Simulation summary

[r2SCAN+rVV10 with PBEsol's Born charges and ε∞] PbTiO3 with the perovskite structure, film orientation: (001), biaxial strain: -3%, space group: P4mm, axes: pseudocubic with a ≤ b, single domain, fixed strain, 0 K (remark: this method missed its lab check; functionals give different forms of the perovskite cell; the cell is polar, so this may be a frozen ferroelectric's response; r2SCAN+rVV10 missed a lab check of how strain shifts anatase's soft mode): polarization induced by 1 MV/cm (normal to the film, in the softer sense) = 1.92 μC/cm², energy density stored at 1 MV/cm (normal to the film, in the softer sense) = 0.94 J/cm³
[PBEsol] oxygen-deficient Mg-doped rutile TiO2 (1 Ti-site Mg and 1 O vacancy in 8 f.u.), lowest-energy arrangement considered, 0% biaxial epitaxial strain, (001) film, space group Cm, ideal rutile axes ordered a ≤ b, single-domain state at 0 K with strain held fixed (remark: the same calculation in r2SCAN+rVV10 missed its lab check; the cell is polar, so this may be a frozen ferroelectric's response; r2SCAN+rVV10 missed a lab check of how strain shifts anatase's soft mode; undoped rutile TiO2 comes out much too soft): polarization induced by 1 MV/cm (normal to the film, in the softer sense) = 10.66 μC/cm², energy density stored at 1 MV/cm (normal to the film, in the softer sense) = 4.98 J/cm³